Calculated properties

Q: What does a search for hops corrected in HSE06 (with a learned potential, which alone relaxed some or all structures) give for InVO4-V (remark: here with no correction for the supercell's size)?
A: The migration barrier for interstitial Cu along the easiest path, by HSE06 is 0.5 eV.

Task: estimate the HSE06 (on a learned potential's structures, which DFT didn't relax again where its forces were small, with any size correction from that potential's own relaxations, and in HSE06's lattice) result for triclinic ZnVO3 (P-1).
Answer: migration barrier for interstitial Cu along the easiest path, by HSE06 0.69 eV

Q: What does a search for hops corrected in HSE06 (with a learned potential, which alone relaxed some or all structures) give for rhombohedral Li8TaNb7O24 (R3)?
A: The migration barrier for interstitial Cu along the easiest path, by HSE06 is 1.20 eV.

Q: What does HSE06 (on a learned potential's structures, which DFT didn't relax again where its forces were small, with any size correction from that potential's own relaxations, and in HSE06's lattice) give for orthorhombic Ca6HfO8 (Cmmm)?
A: The migration barrier for interstitial Cu along the easiest path, by HSE06 is 0.25 eV.

Q: What does HSE06 (on a learned potential's structures, which DFT didn't relax again where its forces were small, with any size correction from that potential's own relaxations, and in HSE06's lattice) give for Mg2Sc2Ti2O9 (P-3c1) (ion: Cu, by: interstitial, directions: 1)?
A: The migration barrier for interstitial Cu along the easiest path, by HSE06 is 1.23 eV.

Q: What does HSE06 (on a learned potential's structures, which DFT didn't relax again where its forces were small, with any size correction from that potential's own relaxations, and in HSE06's lattice) give for rhombohedral Sc4Zr3O12 (R3)?
A: The migration barrier for interstitial Cu along the easiest path, by HSE06 is 3.91 eV.

Task: estimate the HSE06 (on a learned potential's structures, which DFT didn't relax again where its forces were small, with any size correction from that potential's own relaxations, and in HSE06's lattice) result for V3(BO3)2 (P-31c).
Answer: migration barrier for interstitial Cu along the easiest path, by HSE06 1.56 eV

Task: estimate the a search for hops corrected in HSE06 (with a learned potential, which alone relaxed some or all structures) result for aragonite-type SmBO3 (ion: Cu, by: interstitial, directions: 1).
Answer: migration barrier for interstitial Cu along the easiest path, by HSE06 1.38 eV

Task: estimate the a search for hops corrected in HSE06 (with a learned potential, which alone relaxed some or all structures) result for Lu3ScO6 (R-3) (ion: Cu, by: interstitial, directions: 1).
Answer: migration barrier for interstitial Cu along the easiest path, by HSE06 1.53 eV

Task: estimate the HSE06 (on a learned potential's structures, which DFT didn't relax again where its forces were small, with any size correction from that potential's own relaxations, and in HSE06's lattice) result for rhombohedral Ba5Ta4O15 (R-3m) (ion: Cu, by: interstitial, directions: 1).
Answer: migration barrier for interstitial Cu along the easiest path, by HSE06 2.52 eV

Q: What does a search for hops corrected in HSE06 (with a learned potential, which alone relaxed some or all structures) give for scheelite-type ScVO4 (ion: Cu, by: interstitial, directions: 1)?
A: The migration barrier for interstitial Cu along the easiest path, by HSE06 is 1.48 eV.

Q: What does HSE06 (on a learned potential's structures, which DFT didn't relax again where its forces were small, with any size correction from that potential's own relaxations, and in HSE06's lattice) give for monoclinic Y20Hf9N32 (Cm)?
A: The migration barrier for interstitial Cu along the easiest path, by HSE06 is 5.97 eV.

Task: estimate the a search for hops corrected in HSE06 (with a learned potential, which alone relaxed some or all structures) result for cubic Tb2Ni2O7 (Fd-3m) (ion: Cu, by: interstitial, directions: 1) (remark: here with no correction for the supercell's size).
Answer: migration barrier for interstitial Cu along the easiest path, by HSE06 2.36 eV

Task: estimate the a search for hops corrected in HSE06 (with a learned potential, which alone relaxed some or all structures) result for orthorhombic MnV3O7 (Pnma) (ion: Cu, by: interstitial, directions: 1).
Answer: migration barrier for interstitial Cu along the easiest path, by HSE06 0.26 eV

Q: What does a search for hops corrected in HSE06 (with a learned potential, which alone relaxed some or all structures) give for orthorhombic Lu2Ge2O7 (Pnma)?
A: The migration barrier for interstitial Cu along the easiest path, by HSE06 is 1.47 eV.

Task: estimate the HSE06 (on a learned potential's structures, which DFT didn't relax again where its forces were small, with any size correction from that potential's own relaxations, and in HSE06's lattice) result for Mg4Ti3O10 (C2) (ion: Cu, by: interstitial, directions: 1).
Answer: migration barrier for interstitial Cu along the easiest path, by HSE06 2.57 eV